DFT results

According to HSE06, interstitial O near the interface of SiO2 on 4H-SiC(1-100) (0.1 Å into the amorphous SiO2 from interface 2, bonded to 1 C + 2 Si at charge +2, bonded to 2 Si at charge -2) (remark: one site in one model; its rebonding leaves an atom further out short of a bond; its depth differs with its charge; this method missed its lab check) has a transition level above valence band of 4H-SiC (0/-2) of 2.79 eV, a transition level below conduction band of 4H-SiC (0/-2) of 0.34 eV, a transition level above valence band of amorphous SiO2 (0/-2) of 5.29 eV and a transition level below conduction band of amorphous SiO2 (0/-2) of 2.18 eV.